compound, space group, system, theory, result
BaAuSF, "Cmme, no. 67", -, r2SCAN meta-GGA, energy above the hull (EAH) 0.0 meV per atom; cohesive energy Ec 4.60 eV per atom; crystallographic density Dx 7.18 g/cm3; formation energy E_f calculated with spin–orbit coupling (SOC) -2.272 eV per atom
K2PrBr5, "Pnma, no. 62", calculated at 300 K, r2SCAN+rVV10, cubic force at classical thermal amplitudes (% of harmonic) 24; four-phonon percentage of the total scattering rate of heat-carrying phonons 11; percentage of lattice thermal conductivity from wave-like tunnelling 33
LiGeBO4, I-4, at 300 K, r2SCAN meta-GGA, κL ∥ a (within one 100 nm grain) 12 W m⁻¹ K⁻¹; intragrain lattice thermal conductivity along b for a grain size of 100 nm 12 W m⁻¹ K⁻¹; c-axis κph within one 100 nm crystallite 11 W m⁻¹ K⁻¹
Mn5Ga6, C2/m, -, r2SCAN meta-GGA, Δa/a0 in percent at a ΔV/V0 of 1% 0.32; percent change in lattice parameter b per 1% change in volume 0.28; percent c-axis strain at 1% volumetric strain 0.38